DFT results

With r2SCAN+U+rVV10, we obtain for RbTlMnCl4 in P2_1/m a hole mass (at 7° from c) of 7.6 m_e, a hole mass (along b) of 19 m_e and a hole mass (at 7° from the normal to the bc plane) of 41 m_e.
Calculations on RbTlB2Cl8 in P-3 with r2SCAN+rVV10 yield a calculated least direct gap with spin-orbit coupling of 4.98 eV.
Calculations on YMg4Rh2 in P4_2/mnm with r2SCAN yield a mean Bader charge (Y) of 1.68 e, a mean Bader charge (Mg) of 1.41 e and a mean Bader charge (Rh) of -3.66 e.
With r2SCAN, we obtain for MnTa6C3S6 in C2/m an elastic constant (C44) of 45.9 GPa, an elastic constant (C55) of 45.8 GPa, an elastic constant (C66) of 104 GPa, an elastic constant (C15) of 6.4 GPa, an elastic constant (C25) of -6.0 GPa and an elastic constant (C35) of 0.1 GPa.
Calculations on La2Pt3AgGe4 in P-4m2 with r2SCAN yield an absorption of a small sphere in water (400 to 700 nm) of 20 μm²/μm³ and an absorption of a small sphere in water (700 to 1350 nm) of 7.5 μm²/μm³.
Calculations on Pd8InGa2 in Immm with r2SCAN yield a mean interband ε2 from 800 to 2500 nm of 35.
Calculations on Ba5SnBi2 in Pnma with r2SCAN+rVV10 yield a shear modulus of 14.0 GPa, a Young's modulus of 34.7 GPa, a Poisson ratio of 0.24, a density of 5.79 g/cm³, a hydrostatic bulk modulus of 21.5 GPa and a universal anisotropy index of 0.50.
Calculations on Ho2Al3Ge4 in Cmce with r2SCAN yield a resistivity times mean free path along worst axis of 73.4 ×10⁻¹⁶ Ω m².